Zn4S2SeTe (No. 6) (uniaxially strained by +1.6% along [100]) was studied in Stillinger-Weber (force field), where its volume equals 23 Å³ per atom.